compound, space group, method, result, lab value
TiPd3Pt4, "I4/mmm, no. 139", r2SCAN, density 15.85 g/cm³; energy above competing phases 5 meV/atom; cohesive energy 5.45 eV/atom; states at Fermi level 0.98 per eV per atom, -
MgH2, "P-3m1, no. 164", r2SCAN+rVV10, density 1.31 g/cm³; energy above competing phases 74 meV/atom; cohesive energy 2.37 eV/atom, "MgH2 (P42/mnm): cohesive energy 2.27 eV per atom; MgH2 (TiO2 type, P42/mnm): density 1.42 g/cm³"